DFT results

AlN, Os-for-Al substitution, charge 0, spin 1/2, about Cs symmetry, nucleus: Al with 4 N at 1.89 to 1.92 Å, 3.3 Å from the atom with the most spin, mean of 2 alike; HSE06 (remark: the isotropic part lacks core polarization); a_iso(²⁷Al) 3.77 MHz; ²⁷Al dipolar hyperfine coupling b (A∥ = a_iso + 2b) 0.53 MHz
α-Al2O3, Na-for-Al substitution, charge +1, spin 3/2, about C3 symmetry, nucleus: Al with 6 O at 1.83 to 2.00 Å, 1.86 Å from the atom with the most spin, mean of 3 alike; DD-PBE0 on HSE06 geometries (remark: the ground state is unsure; the isotropic part lacks core polarization); a_iso(²⁷Al) -5.71 MHz; ²⁷Al dipolar hyperfine coupling b (A∥ = a_iso + 2b) 0.33 MHz